At the HISS level, the point defect Ir_Hf in m-HfO2 (spin state with total moment 1 μB for defect charge -4 and 0 μB for defect charge -5, metastable form of the defect at charge -5) (remark: one charge is never the lowest (negative U); an unsure charge correction; the host also self-traps holes; such values missed their lab check) shows a vertical emission energy for radiative hole capture at charge state -5 of 4.69 eV.

At the r2SCAN+rVV10 level, the monoclinic Hf0.5Zr0.5O2 (P21/c) (001) surface (with water at a chemical potential of -1.0 eV from a free molecule's energy at 0 K, lowest termination found) (remark: not checked against measurements) shows a water coverage of 7.5 H2O per nm².